Computed values

Q: What does DFT-HSE06 give for La2Ti3O8I2 (#60)?
A: The calculated band-gap energy is 2.99 eV.